Computed values

hafnium on eleven monolayers of aluminum nitride on GaN at a strain of +0% with indium in channel layer number 3 was studied in our DFT code (PBE) (remark: planes in order from the GaN), where its sheet density equals 36.8 10¹²/cm², its least buckling of a nitride plane equals 0.57 Å, its depth of the electron gas equals 5.71 Å and its subband splitting equals 0.990 eV.
Cs5 Gd1 O4 (P2<sub>1</sub>/m) was studied in DFT (r2SCAN), where its volume equals 28.9 Å³ per atom.
B2 Nb2 Os1 (P4/mnc) was studied in DFT (r2SCAN), where its formation energy equals -0.67 eV per atom.
Within DFT (r2SCAN), Ge1 La1 Pd1(0001) (P6<sub>3</sub>/mmc) is found to have a work function of 1.82 eV.
Si–30% Ge alloy with gallium doping of 10^20 cm⁻³, grown at 900 °C under a hydrogen partial pressure of 10^0 bar and post-annealed at 725 °C was studied in VASP (PBEsol with hybrid band edges) (remark: in holes, at the solubility limit), where its log10 of the doping limit per cm³ equals 19.95.
Within r2SCAN+rVV10, In1 Lu1 O4 Sr1 (Pnma) is found to have a net magnetic moment of 0.00 μB per atom.
CaHPO4 (C2) was studied in DFT-PBEsol, where its net magnetic moment equals 0.00 μB per atom.
K2 Li4 O3 (I4/mmm) was studied in DFT (r2SCAN), where its formation energy equals -1.68 eV per atom.
ScGeO2N (C2/m) was studied in hybrid DFT (HSE06), where its volume equals 11.6 Å³ per atom.
the TiRu (B<sub>2</sub>) system at a degree of Ru richness of 0 was studied in VASP (PBEsol), where its share of the leading facets equals 78.3 %, its mean work function equals 3.55 eV and its mean surface stress equals 2.63 N/m.
Ga3 Ta5(10-12) (P6<sub>3</sub>/mcm) was studied in DFT (r2SCAN), where its work function equals 4.43 eV.
Ir2 Ni1 Zn1 (P4/mmm) was studied in DFT (r2SCAN), where its volume equals 13.2 Å³ per atom.
Within band alignment in G0W0 (on r2SCAN's bands), the (100) surface of cristobalite-type BAsO4 (I-4) is found to have an ionisation energy by G0W0 of 12.16 eV and an electron affinity by G0W0 at the most stable face of 3.87 eV.
Within our DFT code (r2SCAN), MoS2, doped with 10^20.6 cm⁻³ Nb, grown at 900 °C with anion share 0.8 (remark: in holes, at the solubility limit) is found to have a log10 of the doping limit per cm³ of 20.75.
Ba1 Ca2 Sb2 (Pnma) was studied in DFT (r2SCAN), where its formation energy equals -1.19 eV per atom.
ZnTe (dopant: Li, doping density: 10^15.6/cm³, growth: 1000 °C at anion share 0.7) was studied in HSE (33% exact exchange) defect energies in mass action, where its log10 of the holes per cm³ equals 17.60, its log10 of the compensating charge per cm³ equals 13.07, its log10 of the solubility per cm³ equals 20.46 and its supersaturation equals -1.38 eV.
Tb2W2Ge2C (C2/m) was studied in DFT-PBEsol, where its density equals 11.25 g/cm³ and its states at Fermi level equals 0.29 per eV per atom.
O13 Pb4 Sn2 Ta2 (Imm2) was studied in r2SCAN+rVV10, where its formation energy equals -2.17 eV per atom.
Within TASK, alpha-HfNBr is found to have a calculated excess of the least direct gap over the band gap in TASK of 0.00 eV.
F/CN-modified Si(111) (θ_F = 2/3, θ_CN = 1/3) was studied in our DFT code (LDA), where its grafting energy equals -0.557 eV per site, its ionisation potential equals 7.81 eV and its electron affinity equals 7.34 eV.
Be1 Ga2 La1 Ru2(001) (P4/mmm) was studied in RPBE, where its adsorption energy of whole N2 in RPBE equals -0.19 eV.
Within vdW-DF-cx, PdTe2 (P-3m1) is found to have a net magnetic moment of 0.00 μB per atom.
Ag(100)|NiO|MnO|MnO was studied in VASP (PBE+U), where its work function equals 2.98 eV, its ordering energy equals 64.5 meV and its work of separation equals 0.495 J/m².
An O<sub>i</sub> center in Cu1 Nd1 O2 (R-3m) was studied in DFT (r2SCAN) (remark: 4f moments left out), where its binding energy of one added O atom equals 0.96 eV, its volume that one added O atom takes up equals -3.3 Å³ and its change of the cell's net moment with one O atom added equals 0.00 μB.